* initially bare cubic TaN(100), after replacing 2.6 N per nm² by O, surface area of 0.77 nm² per cell: r²SCAN+rVV10 (remark: a rebuilt layer, which a real surface needn't reach; from a provisional projection; r2SCAN+rVV10's magnetism here may be an artefact; the starting surface has a lower form) arithmetic mean of the O-Ta ICOHP over added O atoms bonded to 1 Ta -12.67 eV, mean O-Ta bond order (ICOBI) for added O bonded to 1 Ta 2.02